Calculations on Ca1 Ge1 Te2 in Pm, #6 with r2SCAN (remark: signs depend on the cell's orientation) yield a nonlinear optical coefficient d12 of 537 pm/V, a nonlinear optical coefficient d33 of -251 pm/V, a nonlinear optical coefficient d11 of 205 pm/V, a nonlinear optical coefficient d32 of 14.5 pm/V, a nonlinear optical coefficient d31 of 13.4 pm/V and a nonlinear optical coefficient d13 of -7.67 pm/V.

With r2SCAN, we obtain for Gd4Zr3O12 in P-1 (at 300 K) a κ_L along a in a single 100 nm grain of 3.5 W m-1 K-1, a lattice contribution to the thermal conductivity along b within one grain of size 100 nm of 4.1 W m-1 K-1 and a c-axis κ_ph within one 100 nm crystallite of 3.3 W m-1 K-1.

With r2SCAN + SOC, we obtain for negative charge carriers (e⁻) in Al2 Ca1 Si2 in P-3m1, #164 (remark: The undoped crystal's own electrons and holes change the coefficient by 10 μV/K or more up to 10²⁰ per cm³ at 300 K, up to 10²⁰ at 600 K and up to 10²¹ at 900 K, and the second set's often at heavier doping and lower temperature too. Those values hang on the overlap, and on giving electrons and holes the same relaxation time. r2SCAN can close a real gap. HSE06 gives these bands no gap) a 900 K Seebeck coefficient when doped to 1e+18 carriers per cubic centimeter of -40 uV/K, a 900 K Seebeck coefficient when doped to 1e+19 carriers per cubic centimeter of -41 uV/K, a 900 K Seebeck coefficient when doped to 1e+20 carriers per cubic centimeter of -50 uV/K and a 900 K Seebeck coefficient when doped to 1e+21 carriers per cubic centimeter of -70 uV/K.

Calculations on L12 TaRh3 in Pm-3m, #221 with r2SCAN yield a mean coefficient of linear thermal expansion at 1000 K of 8.1 10⁻⁶/K and a mean coefficient of linear thermal expansion at 1300 K of 8.2 10⁻⁶/K.

With r2SCAN, we obtain for K2Ca2(CO3)3 in R3 an electron Fröhlich coupling constant of 4.24, an electron-polaron binding energy E_b of 203 meV, a polaron-renormalized electron effective mass of 2.0 mₑ, a Fröhlich coupling constant α for holes of 13.8 and an effective LO phonon energy ħω_LO of 45 meV.

With r2SCAN + SOC, we obtain for negative charge carriers (e⁻) in Mg1 S2 in Pa-3, #205 a 900 K Seebeck coefficient when doped to 1e+18 carriers per cubic centimeter of -809 uV/K, a 900 K Seebeck coefficient when doped to 1e+19 carriers per cubic centimeter of -610 uV/K, a 900 K Seebeck coefficient when doped to 1e+20 carriers per cubic centimeter of -413 uV/K and a 900 K Seebeck coefficient when doped to 1e+21 carriers per cubic centimeter of -220 uV/K.

With r2SCAN+rVV10, we obtain for Ba4TeS3 in Cmmm a square root of the per-axis mean-square displacement (MSD) of Ba at 298 K of 0.106 Å, a square root of the per-axis mean-square displacement (MSD) of Te at 298 K of 0.101 Å and a square root of the per-axis mean-square displacement (MSD) of S at 298 K of 0.110 Å.

Calculations on Ba3MnS5 in I4/mcm (at 300 K) with r2SCAN+rVV10 yield a κ_lat of 0.80 W m-1 K-1, a k_L (no isotope scattering) of 0.80 W m-1 K-1, a lattice thermal conductivity at a crystallite size of 100 nm of 0.68 W m-1 K-1, a lattice component of thermal diffusivity of 0.55 mm²/s, an isochoric volumetric heat capacity of 1.45 MJ/(m³ K) and a heat-capacity-weighted relative anharmonic linewidth (% of phonon frequency) of 6.3.